First-principles data

* monoclinic Co1 Ru1 Si3 W1 Zr3 (space group Pm, monoclinic): DFT-PBE mean distance from Ru to its 12 nearest neighbours 2.824 Å, mean distance from Co to its 12 nearest neighbours 2.804 Å